DFT results

Within RPA@r2SCAN, monoclinic CsK2H6N3 (Cm) (remark: doubtful: the cell and its end members may not have kept one structure) is found to have an energy of mixing from CsH2N and KH2N in the Cm structure of 3.632 meV/atom.
Within PBEsol+U, monoclinic H4FeO2Br2 (C2/m) is found to have a hole mass (harmonic mean over directions) of 2.936 m_e and a largest spin moment on one atom of 3.697 μB.